Compound  Case  Theory  Remark  Electric quadrupole coupling constant C_Q of the O-17 nucleus [MHz]
non-crystalline InGaZnO$_{4}$ formed by cooling at 3 kelvin per picosecond  O atom (bonded to 1 Ga and 2 Zn; 2.75 Å from the defect) at interstitial H (charge +1; as a hydroxyl; nearest metals Zn at 2.6 Å, Ga at 2.6 Å, Zn at 2.7 Å, In at 2.8 Å and In at 3.2 Å)  LAK on r2SCAN geometries  such values missed their lab check; a learned potential made the glass; includes a lasting rearrangement of the glass  4.89